Simulation summary

When Y3AgGa3Ge2 (space group P-62m) is calculated with r2SCAN, the electronic DOS at the Fermi energy is 0.38 per eV per atom.